the (011) S1 Sn3 Te2 surface [#71] (terminated by a half layer of S, with Sn beneath) was studied in r²SCAN+rVV10, where its γ_surf equals 0.32 J/m2. A Ca substitutional on Y in yttrium trifluoride [#165] was studied in r²SCAN with HSE06 band edges (remark: further charges may be stable), where its ZPL position for electron capture by a center of charge 0 equals 7.95 eV, its lattice reorganization energy λ (e⁻ capture, initial q = 0) equals 2.93 eV, its average vibrational quantum for electron capture by a centre of charge 0 equals 52 meV, its lower-bound Huang-Rhys factor for capture of an electron by the defect with charge 0 equals 56.5, its classical electron capture barrier for charge state 0 equals 2.15 eV and its peak photon energy emitted if electron capture by the 0 charge state is radiative equals 5.02 eV. The O vacancy in T-yttrium tantalate [#88] was studied in r²SCAN with HSE06 band edges (remark: further charges may be stable), where its emission bandwidth at 300 K for hole capture by a center of charge +1 equals 0.70 eV. A random alloy of Fe0.25Al0.75Pt3 [Pm-3m] was studied in r²SCAN, where its volume equals 14.7 A^3/atom.